Calculated properties

## clean TiN(100), reaction [C2H5O]* + MoOCl4 → Cl* + [C2H5O]MoOCl3 at a full inhibitor layer of ethanol (bound by EtOH → C2H5O* + ½ H2; 6.7 per nm²), 1.78 nm² periodic slab, gas held at 10 Pa
transition-state theory on rev-vdW-DF2//r2SCAN+rVV10 results
remark: not checked against measurements; each molecule is taken to wait as the bound ion; from a constrained structure, not a true saddle; with estimated vibrations
log10 of the probability of reaction per gas-surface collision at 400 °C: -13.2

## In-Ga-Zn oxide (amorphous, 1:1:4 metal atomic ratio), In atom (bonded to 5 O; 2.87 Å from the defect) at interstitial H (charge -1; as H on metal; nearest metals Zn at 1.6 Å, Zn at 1.8 Å, In at 2.9 Å, Zn at 3.0 Å and In at 3.3 Å)
r2SCAN meta-GGA results
remark: not checked against measurements; a learned potential made the glass; usually not the lowest form at this charge; without the cell's charged background, about 0.2 eV higher per unit of positive charge; with the core hole its sign may differ
ΔEB(In 1s, initial state) with respect to the pristine-film In average: -0.30 eV
initial-state In 1s core-level binding energy shift relative to the same atom in the defect-free structure: 0.12 eV

## amorphous HfO2 with 6.7 OH/nm², reaction O-[C4H12NSi]* + Ru(EtCp)2 → O-Ru(EtCp)* + [C4H12NSi]EtCp (Ru(EtCp)2 = bis(ethylcyclopentadienyl)ruthenium) at a full inhibitor layer of bis(dimethylamino)dimethylsilane (bound by SiMe2(NMe2)2 + H* → SiC4H12N* + C2H7N; 1.7 per nm²), 1.19 nm² periodic slab, gas held at 10 Pa
transition-state theory on HSE06-D3(BJ)//r2SCAN+rVV10 results
remark: not checked against measurements; from a constrained structure, not a true saddle; one patch of a glass that a learned potential made; with estimated vibrations
log10 k_fwd (k_fwd in s⁻¹, adsorbed reactant) at 250 °C: -40.5

## C in Fd-3m, interstitial Fe, charge +1, 1 unpaired electron, no free-carrier scattering, 1e20 defects/cm³
r2SCAN + T-matrix and Boltzmann transport results
remark: this method missed its lab check on dopants that give free carriers; leaves out scattering by the defect's spin or reorientation
lattice thermal conductivity κL at 300 K for a boundary mean free path of 20 nm: 53.3 W/(m K)
lattice thermal conductivity κL at 300 K for a boundary mean free path of 100 nm: 115 W/(m K)
lattice thermal conductivity κL at 300 K for a boundary mean free path of 1000 nm: 185 W/(m K)

## In-Ga-Zn oxide (amorphous, 5:1:6 metal atomic ratio), O atom (bonded to 2 In and 2 Zn at 1.92 to 2.26 Å), quenched sample no. 4, free of defects
HSE06 on r2SCAN geometries results
remark: such values missed their lab check; a learned potential made the glass; the sign means little, as η is near 1
¹⁷O quadrupole coupling C_Q (eQV_zz/h): -2.09 MHz

## wurtzite Al0.67Sc0.33N with B on 16.7% of the cation sites, (0001) film at 0% biaxial strain, one quasi-random Al24Sc16B8N48 cell, single domain
r2SCAN meta-GGA results
remark: not checked against measurements
piezoelectric tensor element e33: 2.38 C/m²
piezoelectric tensor element e31: -0.61 C/m²
piezoelectric tensor element e15: -0.15 C/m²
e31,eff of a substrate-clamped thin film: -2.01 C/m²

## Mo(cyclo[CCHCHCHCHCH]) adsorbed on Si-terminated Mo3Si(110)
rev-vdW-DF2 results
remark: this method missed its lab check
formation energy (reference species: Mo(s), CH4(g), H2(g)): 5.83 eV

## cyclo[CH(O)CHCHCHCHCH]_ads → cyclo[CCH(O)CHCHCHCH]_ads + H_ads at the ruthenium (10-11) surface
rev-vdW-DF2 results
remark: this method missed its lab check
activation barrier relative to the adsorbed reactant: 0.68 eV

## the reaction HCHO* → HCO* + H* on Si-terminated TaSi2(10-12)
harmonic transition-state theory on RPBE//rev-vdW-DF2 results
remark: the surface itself rearranges
log10 of the forward rate constant in s⁻¹ at 200 °C: 2.9
log10 of the forward rate constant in s⁻¹ at 300 °C: 4.7
log10 of the forward rate constant in s⁻¹ at 400 °C: 6.0
log10 of the reverse rate constant in s⁻¹ at 300 °C, per site at unit coverages: 7.8
log10 of the reaction probability per incident gas molecule at 300 °C: -3.7

## InGaZnO4 in a low-density amorphous state at 5.24 g/cm³, O atom (bonded to 1 In, 1 Ga and 1 Zn at 1.85 to 2.07 Å), quenched sample no. 2, free of defects
r2SCAN with semicore states results
remark: such values missed their lab check; a learned potential made the glass
¹⁷O quadrupole coupling C_Q (eQV_zz/h): 4.40 MHz

## an interstitial O2 molecule in amorphous In-Ga oxide (In:Ga = 1:2), at a site beside a void where it rests at charge 0 as a triplet O2 molecule, with O bonded to no metal, and O bonded to no metal
HSE06 hybrid DFT results
remark: a learned potential made the glass; not checked against measurements, and a related check on crystals missed; one site in one model; includes a lasting rearrangement of the glass
effective U of the defect: 0.24 eV

## β-Si3N4(0001) with 6.0 OH/nm² and 6.0 NH/nm², reaction O-H* + Ru(tmm)(CO)3 → O-Ru(CO)3(tmm·H)* (Ru(tmm)(CO)3 = tricarbonyl(trimethylenemethane)ruthenium), A = 1.50 nm² per cell
HSE06-D3(BJ)//r2SCAN+rVV10 results
remark: r2SCAN+rVV10 missed its lab check on barriers; a lower path may exist; the slab has a lower form
energy barrier with respect to the adsorbed state: 1.45 eV
ΔETS (vs. separated reactants): 0.82 eV